- amorphous SiO2 with 4.1 F per nm², etch step (*O)3SiF + H2O(g) → (*O)2SiF(OH) + *OH (H2O breaking the Si-O back bond), at the Si that starts bonded to F at 1.56, O at 1.61, O at 1.62 and O at 1.64 Å, whose 1.62 Å bond breaks, 1.45 nm² cell: r2SCAN+rVV10 (remark: one patch of a glass that a learned potential made; one site of one small amorphous model; the surface is metastable, as it has a lower form) length of the new Si-O bond in the product 1.62 Å, length of the new O-H bond in the product 0.97 Å